Sr2MnPdO6 in R-3 | r2SCAN+U | magnetic moment per atom 0.30 μB per atom
Ce2BrCl5 in Pm, No. 6 | r2SCAN+U | occupied Cl 3p band centre relative to the VBM -2.83 eV
Sr-Mg-Ag-Sn compound SrMgAg4Sn2 in R-3m, No. 166 | r²SCAN | ε1 at 633 nm -1.3 | imaginary part of the dielectric function at 633 nm 22
Sr3GeO in Pnma | r2SCAN+rVV10 | bulk modulus B 51 GPa
Ti-Ir-Au compound Ti3Ir2Au3 in P-62m, No. 189 | r²SCAN | elastic constant C11 294 GPa | elastic constant C12 152 GPa | elastic constant C13 121 GPa | elastic constant C33 297 GPa | elastic constant C44 66.4 GPa
Ti-Ni-Sn compound TiNi6Sn in P4/mmm, No. 123 | r²SCAN | Im ε_inter at ħω = 0.5 eV 18 | Im ε_inter at ħω = 0.75 eV 52 | Im ε_inter at ħω = 1 eV 83 | Im ε_inter at ħω = 1.25 eV 54 | Im ε_inter at ħω = 1.5 eV 57 | Im ε_inter at ħω = 2 eV 27
Nb2FePd in P4/mmm | r²SCAN | electron occupation of the 4d subshell per niobium atom 4.3 | niobium 4d band centre (filled states only, Fermi level at zero) -2.39 eV | electron occupation of the 3d subshell per iron atom 6.7 | iron 3d band centre (filled states only, Fermi level at zero) -2.25 eV | electron occupation of the 4d subshell per palladium atom 9.2 | palladium 4d band centre (filled states only, Fermi level at zero) -3.59 eV
Hg2InAlCl4 in Cm | r2SCAN+rVV10 | average volume per atom 29.2 Å^3/atom
C15H11AsOS2 in Cc, No. 9 | r2SCAN+rVV10 | mean Bader charge on carbon atoms -0.08 e | mean Bader charge on hydrogen atoms 0.07 e | mean Bader charge on arsenic atoms 0.95 e | mean Bader charge on oxygen atoms -1.17 e | mean Bader charge on sulfur atoms 0.28 e
Eu-Ag-In compound Eu3Ag2In9 in Immm, No. 71 | r²SCAN | electron occupation of the 5s subshell per indium atom 1.0 | indium 5s band centre (filled states only, Fermi level at zero) -6.00 eV | electron occupation of the 5p subshell per indium atom 2.1 | indium 5p band centre (filled states only, Fermi level at zero) -2.94 eV
C15H14N4O5 in P-1, No. 2 | r2SCAN+rVV10 | electron effective mass at 7° from the normal to the ac plane 3.3 m_e | electron effective mass me* at 11° to [101] 16 m_e | electron effective mass me* at 5° to [10−1] 23 m_e
NaCaMn2H2P3O12 in C2/c, No. 15 | r2SCAN+U | shear modulus of elasticity 39.9 GPa | elastic modulus 104 GPa | Poisson ratio (ν) 0.30 | crystal density 3.23 g cm⁻³ | modulus of hydrostatic compression 87.4 GPa | universal elastic anisotropy index 0.40